Within r²SCAN+rVV10, a lone Mo adatom on the In-alloyed Ta(110) surface, with In in 25% of top-layer sites (remark: the added element's arrangement is assumed) is found to have a shortest interatomic distance to Ta at the top of the lowest hopping barrier of 2.40 Å, a height above the topmost atom of the clean surface at the saddle point of the lowest-barrier hop of 1.66 Å, a QTAIM (Bader) charge at the saddle point of the lowest-barrier hop of -0.09 e and a size of the adatom's Hirshfeld spin moment at the activated state of the easiest hop of 3.05 μ_B.